Computed values

ordered Ba0.5Sr0.5In2O4 (P-31m)
functional: hybrid DFT (HSE06)
volume: 17.6 Å^3/atom

ordered AlP0.2Sb0.8 (I-4), under biaxial strain of +2.4% in the (001) plane
functional: LAK
strain energy per atom: 9.736 meV atom⁻¹
mean in-plane normal stress in the tension-positive convention: 2.220 GPa

GaPSSe3 (P1)
functional: AM05
E_form: -0.31 eV atom⁻¹

ordered Si0.25Ge0.75O2 (P2/m)
functional: DFT (r2SCAN)
E_form: -2.06 eV atom⁻¹